Computed values

## baddeleyite (O2Zr), Sb substituting for Zr (SbZr), charge 0, spin 1/2, about C1 symmetry, nucleus: Sb with 6 O at 2.01 to 2.30 Å, part of the defect and with the most spin
HSE06 results
remark: this charge is never the stable one
Nf↑ − Nf↓ in the atom's PAW sphere: 0.002 electrons